Computed values

With PBE, we obtain for orthorhombic ZrTiN (space group Pmn2_1) a volume of 14.3 Å³ per atom.